First-principles data

Formula	Symmetry	Theory	Result
Mg2C3	C2/m	PBEsol, with HSE06's band energies	acoustic-phonon share of the inverse hole mobility 1/μ_h (nearest 5%) 25 %; momentum relaxation time τ_m for holes 19 fs; μ_p along the axis of maximum hole mobility, from full matrix elements 63 cm²/Vs; thermopower magnitude at a hole density of 10¹⁸ cm⁻³ from the same model 520 μV/K; hole density-of-states effective mass (HSE06 bands) 2.19 m_e; weighted hole mobility μ(m*_DOS/m_e)^(3/2) 94 cm²/Vs
BaPd2Al5	Immm	DFT-r2SCAN	magnetic moment 0.00 Bohr magnetons per atom
Na5Ge2	R-3m	r2SCAN+rVV10	atomic volume 22.9 Å³ per atom
Ti2W	P-3m1	DFT-r2SCAN	shear modulus G 52 GPa; E-modulus 141 GPa
MgCN2	R-3m	DFT-r2SCAN	crystallographic density D_x 2.46 g/cm3; energy relative to competing phases -317 meV/atom; atomization energy per atom 5.48 eV/atom
Ba2ThO4	Pbam	HSE06, with r2SCAN's spin-orbit correction	computed bandgap of the photodiode absorber 4.32 eV
Tl2SeS	Fmmm	DFT-r2SCAN	computed band gap 0.54 eV
Y2Te4O11	C2/c	PBE0	atomic volume 14.7 Å³ per atom
Sm2TlTe(010) slab	Cmcm	DFT-r2SCAN	E_vac − E_F 3.35 eV
Na2Se2O7	P-1	DFT-r2SCAN	atomic volume 14.0 Å³ per atom
NbNiP	Pnma	r2SCAN+rVV10, with independent particles	365 nm k value of the film 2.50; real part of the film's complex refractive index at 365 nm 3.03
Ga2Si2O7	P2_1/c	DFT-r2SCAN	high-frequency dielectric constant 3.04; lowest optical phonon frequency 101 cm⁻¹; highest Γ-point phonon frequency including LO–TO splitting 1235 cm⁻¹